[SevenNet-l3i5 (machine-learned potential)] CoSrO6I [P312], cell parameters taken from SrRhO6I: lowest optical phonon at the zone centre (negative if imaginary) = 94.61 cm⁻¹
[PET-MAD-S 1.6+D3(BJ) (machine-learned potential)] InAl4P4As [R3m]: lowest optical phonon at the zone centre (negative if imaginary) = 49.55 cm⁻¹, mean lattice thermal conductivity at 300 K = 36.52 W/(m K), lattice thermal conductivity across the c axis at 300 K = 46.76 W/(m K), lattice thermal conductivity along the c axis at 300 K = 16.04 W/(m K), mean lattice thermal conductivity at 300 K with a single isotope of each element = 36.57 W/(m K)
[DFT (PBEsol)] SnHg4Ge3S4 [P3m1]: lowest optical phonon at the zone centre (negative if imaginary) = 35.13 cm⁻¹
[rVV10] InZr3N [Pm-3m]: lowest optical phonon at the zone centre (negative if imaginary) = 133.3 cm⁻¹
[DFT (PBEsol)] CuNiZr4 [P4/mmm]: lowest optical phonon at the zone centre (negative if imaginary) = 74.15 cm⁻¹
[r2SCAN meta-GGA] wurtzite boron phosphide, ε_biax = +2.25% in the (11-20) plane: lowest optical phonon at the zone centre (negative if imaginary) = 226.2 cm⁻¹
[r2SCAN meta-GGA] germanium disulfide (GeS2) [I-42d], P = 6 GPa: lowest optical phonon at the zone centre (negative if imaginary) = 120.8 cm⁻¹, lattice thermal conductivity across the c axis at 300 K = 5.809 W/(m K)
[MACE-MPA-0 (machine-learned potential)] Cu2SiS3 [Imm2]: lowest optical phonon at the zone centre (negative if imaginary) = 72.96 cm⁻¹
[DFT-LDA] Ga2CuRu [Fm-3m]: lowest optical phonon at the zone centre (negative if imaginary) = 131.9 cm⁻¹
[r2SCAN meta-GGA] HgMgS2 [R3m]: lowest optical phonon at the zone centre (negative if imaginary) = 45.01 cm⁻¹, lattice thermal conductivity across the c axis at 300 K = 4.239 W/(m K)
[HSE06 hybrid DFT] Tl3Pd2 [P-3m1]: lowest optical phonon at the zone centre (negative if imaginary) = 58.98 cm⁻¹
[PET-OMAD-S (machine-learned potential)] AgBiSF2 [Cmcm]: lowest optical phonon at the zone centre (negative if imaginary) = 34.57 cm⁻¹
[DFT (PBEsol)] SnCdCu2SSe3 [Cm]: lowest optical phonon at the zone centre (negative if imaginary) = 47.80 cm⁻¹
[r2SCAN meta-GGA] RhAsSe [P2_13], P = 20 GPa: lowest optical phonon at the zone centre (negative if imaginary) = 138.1 cm⁻¹, mean electronic relative permittivity = 16.91, long-wavelength refractive index (mean over directions) = 4.112, birefringence (extraordinary less ordinary index) = 0.000
[r2SCAN meta-GGA] Ba2As [I4/mmm], +3% biaxial strain in the (100) plane, other dimensions held: lowest optical phonon at the zone centre (negative if imaginary) = -37.52 cm⁻¹
[HSE06 hybrid DFT] Pt2Mo-type Ni2V [Immm], ε_biax = -2.4% in the (001) plane, all other strains zero: lowest optical phonon at the zone centre (negative if imaginary) = 204.0 cm⁻¹
[r2SCAN meta-GGA] GaInNb4Hf4 [Cmmm]: lowest optical phonon at the zone centre (negative if imaginary) = 70.93 cm⁻¹
[DFT (PBEsol)] AlTlCu2S4 [I-42m]: lowest optical phonon at the zone centre (negative if imaginary) = 59.57 cm⁻¹, mean lattice thermal conductivity at 300 K = 6.407 W/(m K), mean lattice thermal conductivity at 300 K with a single isotope of each element = 6.444 W/(m K)
[HSE06 hybrid DFT] CrTa5 [P-3m1]: lowest optical phonon at the zone centre (negative if imaginary) = 100.2 cm⁻¹
[r2SCAN meta-GGA] tetragonal molybdenum digermanide, uniaxially strained by +1.6% along [001]: lowest optical phonon at the zone centre (negative if imaginary) = 185.3 cm⁻¹
[BLYP] Sr4SSe3 [P4/mmm]: lowest optical phonon at the zone centre (negative if imaginary) = 50.57 cm⁻¹
[DFT (PBEsol)] Ag2BaO2 [I4_1/amd]: lowest optical phonon at the zone centre (negative if imaginary) = 31.60 cm⁻¹
[MACE-MPA-0 (machine-learned potential)] Mg2Ni4AsP3 [Amm2], +3.6% shear strain between [100] and [001]: lowest optical phonon at the zone centre (negative if imaginary) = 38.13 cm⁻¹
[PET-OMat-S (machine-learned potential)] cubic boron arsenide [F-43m], ε_biax = +1% in the (110) plane: lowest optical phonon at the zone centre (negative if imaginary) = 670.6 cm⁻¹, mean lattice thermal conductivity at 300 K = 1010 W/(m K), mean lattice thermal conductivity at 300 K with a single isotope of each element = 1145 W/(m K) [experimental value: unstrained BAs (zincblende, F-43m): thermal conductivity 1300 W/(m K) (single crystal, 298 K, nearly defect-free)]